{"compound": "model 2 of the amorphous SiO2/amorphous InGaZnO4 heterostructure", "system": "O atom (bonded to 2 Si at 1.60 Å with an angle of 166°; 1.3 Å into the amorphous SiO2 from the interface) in a stack", "method": "r²SCAN ΔSCF on HSE06 geometries", "remark": "atoms' shifts narrowly missed their lab check; one small model of the interface; includes this model's interface dipole", "O 1s binding energy shift relative to the average inside the amorphous InGaZnO4 [eV]": 1.92}
{"compound": "amorphous InGaZnO4 (a-InGaZnO4)", "system": "In atom (bonded to 5 O; to 4 O without the defect; 3.61 Å from the defect) at an O vacancy (charge 0; the missing O was bonded to 1 In, 1 Ga and 2 Zn; nearest metals Ga at 1.8 Å, In at 2.3 Å, Zn at 2.5 Å, Zn at 2.5 Å and Zn at 3.2 Å)", "method": "DFT-r2SCAN", "remark": "such values missed their lab check, which had only other elements; a learned potential made the glass", "¹¹⁵In quadrupolar coupling constant C_Q [MHz]": -270, "EFG asymmetry parameter η": 0.86}
{"compound": "amorphous phase of In-Ga-Zn-O with 1:1:2 cation stoichiometry", "system": "O atom (neighbours Ga at 1.91 Å (which has 4 O), Zn at 2.00 Å (4 O), In at 2.20 Å (6 O), In at 2.30 Å (4 O); 3.32 Å from the defect) at an O vacancy holding one H (charge 0; as H on metal; the missing O was bonded to 2 In and 2 Zn; nearest metals In at 1.9 Å, Zn at 2.0 Å, Zn at 2.2 Å, In at 2.7 Å and Zn at 3.5 Å)", "method": "HSE06 on r²SCAN geometries", "remark": "not checked against measurements; a learned potential made the glass; this form is never the stable one in HSE06", "¹⁷O a_iso [MHz]": -48.6, "principal ¹⁷O hyperfine coupling constant of smallest magnitude [MHz]": -40.9, "principal ¹⁷O hyperfine coupling constant of intermediate magnitude [MHz]": -41.1, "principal ¹⁷O hyperfine coupling constant of largest magnitude [MHz]": -63.9}
{"compound": "amorphous phase of In-Ga-Zn-O with 2:1:3 cation stoichiometry", "system": "O atom (bonded to 1 Ga and 2 Zn at 1.77 to 1.97 Å), pristine, quenched model 2", "method": "r²SCAN with semicore states", "remark": "such values missed their lab check; a learned potential made the glass", "C_Q(¹⁷O) [MHz]": 4.69}
{"compound": "the gas-phase dissociation hmds → (CH3)2SiNSi(CH3)3 + CH3", "system": "parent molecule: bis(trimethylsilyl)aminyl radical", "method": "r²SCAN-D4//ωB97X-D3(BJ)", "remark": "not checked against measurements", "bond strength (BDE, 0 K) [eV]": 1.58}
{"compound": "clean (110) surface of tungsten", "system": "surface W atom (bonded to H and 10 W, and to C and Si of the adsorbate; 0.1 Å above the adsorbate-free surface's top heavy atom; one of 2 alike) beside reacted SiMe3Cl (split into C3H9Si (on W) and Cl (on W)), areal coverage of 0.88 per square nanometer", "method": "RPBE ΔSCF on r²SCAN+rVV10 geometries", "remark": "its lab check passed, but had no case like this; other products may be lower", "W 4f7/2 BE (vs. E_F, one-point calibration to experiment) [eV]": 31.33, "XPS chemical shift of W 4f7/2 from the substrate component [eV]": -0.07}
{"compound": "β-silicon carbide", "system": "substitutional yttrium on the silicon site, q = -1", "method": "DFT-r2SCAN", "radial distance R of the 4 nearest C atoms from Y [Å]": 2.21, "longitudinal force constant Φ_L(Y–C) for the 4 C atoms nearest to Y [eV/Å²]": 12.2}
{"compound": "polar orthorhombic (Pca21) HfO2 with Nb on 6.25% of the cation sites and N on 3.12% of the anion sites", "system": "stress-free, one quasi-random Hf30Nb2O62N2 cell", "method": "DFT-HSE06", "remark": "not checked against measurements", "K_VRH [GPa]": 214, "Hill-averaged shear modulus [GPa]": 117}
{"compound": "sapphire (aluminum oxide)", "system": "substitutional zinc on the aluminum site, q = -1", "method": "DFT-HSE06", "radial distance R of the 3 nearest O atoms from Zn [Å]": 1.94, "longitudinal force constant Φ_L(Zn–O) for the 3 O atoms nearest to Zn [eV/Å²]": 8.1, "distance from Zn to each of its 4th through 6th closest O neighbors [Å]": 2.18, "radial spring constant between zinc and the 4th to 6th closest oxygen atoms [eV/Å²]": 1.1}
{"compound": "O-covered diamond(100) at 23.7 O atoms/nm², starting from the clean (2×1) symmetric-dimer surface", "system": "periodic surface cell, 1.01 nm² in area", "method": "r²SCAN+rVV10", "remark": "a rebuilt layer, which a real surface needn't reach; r2SCAN+rVV10's magnetism here may be an artefact; this method missed its lab check on level shifts", "vacuum level shift relative to the unmodified surface, referenced to the electrostatic potential deep in the slab [eV]": 3.34}
{"compound": "gas-phase reaction AlMe2(NEtMe) → AlMe2(NHMe) + C2H4", "method": "transition-state theory on ωB97M(2)//ωB97M-V", "remark": "not checked against measurements", "log10[k∞(200 °C)/s⁻¹]": -19.4, "log10[k∞(300 °C)/s⁻¹]": -13.6, "log10[k∞(400 °C)/s⁻¹]": -9.5}
{"compound": "model native oxide of Cu: Cu2O(100), bridging OH coverage 5.6 per nm²", "system": "reaction Ru(chd)(CO)3 → Ru(chd)(CO)2* + CO (Ru(chd)(CO)3 = tricarbonyl(1,3-cyclohexadiene)ruthenium), 1.43 nm² of surface per supercell", "method": "optB88-vdW//r²SCAN+rVV10", "remark": "r2SCAN+rVV10 missed its lab check on barriers", "activation barrier from the adsorbed state [eV]": 1.17, "apparent barrier (transition state vs. separated reactants) [eV]": 0.37}